Computed values

Calculations on the YSc₅N₆(111) surface (space group C2/m, no. 12) (YScN₂-terminated, with Sc₂N₂ beneath, from the bulk band edges) with r2SCAN yield a conduction band minimum below the vacuum level of 2.8 eV. Calculations on the Sr₂CrN₃(001) surface (space group P1̄, no. 2) (N-terminated, with Sr beneath, from the bulk band edges) with r2SCAN yield a conduction band minimum below the vacuum level of 2.3 eV. Calculations on the (110) surface of Tl3VSe4 (space group I-43m) (ending in half a plane of Tl over Se, from the bulk band edges) with r2SCAN+rVV10 yield a conduction band minimum below the vacuum level of 3.6 eV. With HSE06, we obtain for the monoclinic Gd₂O₃(100) surface (space group C2/m, no. 12) (O-terminated, with Gd beneath, from the bulk band edges) a conduction band minimum below the vacuum level of 0.8 eV. As measured, Gd2O3 (Ia-3) has an electron affinity of 2.5 eV. With r2SCAN+U, we obtain for the (001) surface of Mg2Ni3O8 (space group C2/m) (ending in Mg over 2 O, from the bulk band edges) a conduction band minimum below the vacuum level of 5.2 eV. With r2SCAN+U, we obtain for the KCrV₂O₇(112̄) surface (space group P2/c, no. 13) (terminated by a half-occupied layer of O, with a half-occupied layer of O and O beneath, from the bulk band edges) a conduction band minimum below the vacuum level of 5.0 eV. With r2SCAN, we obtain for the (001) surface of Hf7TiO16 (space group P-1) (ending in 2 O over 2 Hf, 2 O, 2 O, 2 Hf and 2 O, from the bulk band edges) a conduction band minimum below the vacuum level of 3.5 eV. Calculations on the (101) surface of CsSr2Nb3O10 (space group P4/mmm) (ending in half a plane of O over O and Sr, from the bulk band edges) with HSE06 yield a conduction band minimum below the vacuum level of 3.8 eV. Calculations on the chalcopyrite CuBS₂(102) surface (S-terminated, with Cu₂B₂S₂ beneath, from the bulk band edges) with HSE06 yield a conduction band minimum below the vacuum level of 3.3 eV. With r2SCAN, we obtain for the BiTiTaO₆(0001) surface (space group P3̄1c, no. 163) (terminated by a half-occupied layer of Bi, with 3 O beneath, from the bulk band edges) a conduction band minimum below the vacuum level of 2.8 eV. Calculations on the (100) surface of Cd4Te3S (space group Pmm2) (ending in Cd2Te2 over Cd2TeS, from the bulk band edges) with r2SCAN+rVV10 yield a conduction band minimum below the vacuum level of 4.7 eV. With r2SCAN, we obtain for the hexagonal GdH₃(0001) surface (space group P3̄c1, no. 165) (terminated by 3 H, with H beneath, from the bulk band edges) a conduction band minimum below the vacuum level of 4.4 eV.